Simulation summary

tetragonal Al1 Na1 Se4 Si1 (space group I$\bar{4}$) by GGA-PBEsol → bulk modulus 23 GPa